{"formula": "RuRh6Pt", "sg": "P4/mmm", "xc": "r2SCAN", "total DOS at the Fermi energy calculated with SOC [per eV per atom]": 1.12, "atomisation energy per atom including spin-orbit effects [eV/atom]": 5.36}
{"formula": "Na4CuPu3S8", "sg": "R-3m", "xc": "r2SCAN", "total DOS at the Fermi energy calculated with SOC [per eV per atom]": 0.80}
{"formula": "Mg2AgSn", "sg": "P21/m", "xc": "r2SCAN", "total DOS at the Fermi energy calculated with SOC [per eV per atom]": 0.26}
{"formula": "Ca2Pt3Ge4", "sg": "Cmce", "xc": "r2SCAN", "total DOS at the Fermi energy calculated with SOC [per eV per atom]": 0.37}
{"formula": "Sr2Ga7Sn", "sg": "P-4m2", "xc": "r2SCAN", "total DOS at the Fermi energy calculated with SOC [per eV per atom]": 0.25}
{"formula": "Ni12PtSb3", "sg": "P4/mmm", "xc": "r2SCAN", "total DOS at the Fermi energy calculated with SOC [per eV per atom]": 0.88}
{"formula": "SrAgSn3", "sg": "Cmcm", "xc": "r2SCAN", "total DOS at the Fermi energy calculated with SOC [per eV per atom]": 0.29}
{"formula": "Hf3Mo", "sg": "Immm", "xc": "r2SCAN", "total DOS at the Fermi energy calculated with SOC [per eV per atom]": 0.86}
{"formula": "Ba2RhPt3Ge4", "sg": "P-4m2", "xc": "r2SCAN", "total DOS at the Fermi energy calculated with SOC [per eV per atom]": 0.58}
{"formula": "LaPdAu4", "sg": "F-43m", "xc": "r2SCAN", "total DOS at the Fermi energy calculated with SOC [per eV per atom]": 0.56}
{"formula": "Co3SnGe2", "sg": "P6/mmm", "xc": "r2SCAN", "total DOS at the Fermi energy calculated with SOC [per eV per atom]": 0.32}
{"formula": "Y6Pt13Ga4", "sg": "Im-3m", "xc": "r2SCAN", "total DOS at the Fermi energy calculated with SOC [per eV per atom]": 0.27}
{"formula": "CaPd5Bi2", "sg": "I4/mmm", "xc": "r2SCAN", "total DOS at the Fermi energy calculated with SOC [per eV per atom]": 0.39}
{"formula": "Y3CoSn3", "sg": "C2/m", "xc": "r2SCAN", "total DOS at the Fermi energy calculated with SOC [per eV per atom]": 0.56}
{"formula": "Y2Ag3GeTe6", "sg": "C2/m", "xc": "r²SCAN+rVV10", "total DOS at the Fermi energy calculated with SOC [per eV per atom]": 0.33}
{"formula": "CaLaSn", "sg": "P4/nmm", "xc": "r2SCAN", "total DOS at the Fermi energy calculated with SOC [per eV per atom]": 0.39}
{"formula": "Sr2Bi4Sb", "sg": "Fmmm", "xc": "r²SCAN+rVV10", "total DOS at the Fermi energy calculated with SOC [per eV per atom]": 0.49}
{"formula": "NaPb2MnBr8", "sg": "P2/m", "xc": "r²SCAN+U+rVV10", "total DOS at the Fermi energy calculated with SOC [per eV per atom]": 0.31}
{"formula": "Ti2NbPtN", "sg": "P4/mmm", "xc": "r2SCAN", "total DOS at the Fermi energy calculated with SOC [per eV per atom]": 0.58, "atomisation energy per atom including spin-orbit effects [eV/atom]": 6.26}
{"formula": "HfTiCuAu", "sg": "P4mm", "xc": "r2SCAN", "total DOS at the Fermi energy calculated with SOC [per eV per atom]": 0.51}
{"formula": "Ta6Ni16Ge7", "sg": "Fm-3m", "xc": "r2SCAN", "total DOS at the Fermi energy calculated with SOC [per eV per atom]": 0.63}
{"formula": "Ta2V4In3C3", "sg": "C2/c", "xc": "r2SCAN", "total DOS at the Fermi energy calculated with SOC [per eV per atom]": 0.52}
{"formula": "Sr2Pt7Ga12", "sg": "P-6", "xc": "r2SCAN", "total DOS at the Fermi energy calculated with SOC [per eV per atom]": 0.28}
{"formula": "La2Sc3Pt4", "sg": "P21/c", "xc": "r2SCAN", "total DOS at the Fermi energy calculated with SOC [per eV per atom]": 0.73, "atomisation energy per atom including spin-orbit effects [eV/atom]": 5.68}
{"formula": "PdGeBi", "sg": "C2/m", "xc": "r2SCAN", "total DOS at the Fermi energy calculated with SOC [per eV per atom]": 0.36}
{"formula": "WRh3Pt", "sg": "P-1", "xc": "r2SCAN", "total DOS at the Fermi energy calculated with SOC [per eV per atom]": 0.95, "atomisation energy per atom including spin-orbit effects [eV/atom]": 5.88}
{"formula": "Ta4C3", "sg": "C2/m", "xc": "r2SCAN", "total DOS at the Fermi energy calculated with SOC [per eV per atom]": 0.33, "atomisation energy per atom including spin-orbit effects [eV/atom]": 8.18}
{"formula": "Zr2Ir12Si7", "sg": "P-3", "xc": "r2SCAN", "total DOS at the Fermi energy calculated with SOC [per eV per atom]": 0.16, "atomisation energy per atom including spin-orbit effects [eV/atom]": 6.55}
{"formula": "Li4MnI6F", "sg": "F-43m", "xc": "r²SCAN+U+rVV10", "total DOS at the Fermi energy calculated with SOC [per eV per atom]": 0.31}
{"formula": "SrRhBi", "sg": "P21/c", "xc": "r²SCAN+rVV10", "total DOS at the Fermi energy calculated with SOC [per eV per atom]": 0.27}
{"formula": "TaRu2Au", "sg": "P4/mmm", "xc": "r2SCAN", "total DOS at the Fermi energy calculated with SOC [per eV per atom]": 0.50}
{"formula": "La7As5Te", "sg": "Cmcm", "xc": "r²SCAN+rVV10", "total DOS at the Fermi energy calculated with SOC [per eV per atom]": 0.50}